Task: estimate the vdW-DF2 result for O4Sn2Ti in P4_2/mbc (remark: doubtful: it includes the strain energy of another functional's geometry).
Answer: ΔHf -2.31 eV atom⁻¹

Task: estimate the PBEsol0 result for Hg3MgS4 in P3m1.
Answer: computed min. direct gap 1.562 eV

Q: What does DFT (LDA) give for CGaTa2 in R-3m?
A: The density of states within about 0.2 eV of the Fermi energy is 0.440 states/eV per atom and the avg. Fermi velocity vF is 5.201 10⁵ m/s.

Q: What does HSE03 give for Hf3Sn4V4Zr in Amm2 (remark: doubtful: the cells may differ in a second way, such as a distortion that only some of them made, so their differences needn't come from the stated change)?
A: The density of states within about 0.4 eV of the Fermi energy is 0.482 states/eV per atom.

Q: What does TM give for C2Hf3 in R-3m?
A: The computed VBM–CBM gap is 0.00 eV.

Task: estimate the MACE-MPA-0 (machine-learned potential) result for CaCoFePSi in Imm2.
Answer: frequency of the highest optical mode at Γ in the computed cell 370.5 cm-1 and energy of mixing ΔE_mix (reference states: CaCo2SiP and CaFe2SiP, both in space group I4mm) -13.03 meV atom⁻¹

Task: estimate the PET-MAD-S 1.6 (machine-learned potential) result for Sr2CdAs2 in Cmc21.
Answer: ΔHf -1.15 eV atom⁻¹

Q: What does r2SCAN+D3(BJ) give for PtSe8Zr3 in P-3m1 (6 GPa)?
A: The volume change is -11.22 %.